r2SCAN meta-GGA predicts that the F-43m SiGe host with nitrogen incorporated at 3.7% of the silicon lattice positions (8.7×10²⁰ cm⁻³) (ordered alloy, periodic dopants in charge state q = 0, undoped lattice parameters from r2SCAN, w/o SOC) (remark: not checked against measurements) has a calculated mean energy of the impurity band in the gap (above the valence band edge) of 0.32 eV, a calculated bottom of the impurity band in the gap (above the valence band edge) of -0.20 eV, a calculated top of the impurity band in the gap (above the valence band edge) of 0.74 eV, a filling of the impurity band in the gap of 50 %, a share on N of the impurity band in the gap of 15 % and a share on N's neighbors of the impurity band in the gap of 35 %.